Computed values

SrSiF in R-3m | r2SCAN | electron effective mass 0.33 m_e
MnRh5In4 in P4/mmm | r2SCAN | intensity reflection coefficient at 450 nm 44 % | intensity reflection coefficient at 550 nm 51 % | intensity reflection coefficient at 633 nm 55 % | intensity reflection coefficient at 650 nm 55 %
PrNHCl in P6$_{3}$mc | r²SCAN shifted to the HSE06 gap (remark: 4f levels left out) | direct absorption onset at α = 1 μm⁻¹ 4.95 eV | calculated absorption onset relative to the band gap 0.09 eV | direct absorption onset at α = 10 μm⁻¹ 5.15 eV | α$_{dir}$(589 nm) 0.00 per μm | ideal solar conversion efficiency of a 0.5 micron thick PV cell without phonon-assisted absorption 0.0 %
K$_{2}$Cu$_{3}$RhF$_{12}$ in C2 | r2SCAN | electron effective mass 8.20 m_e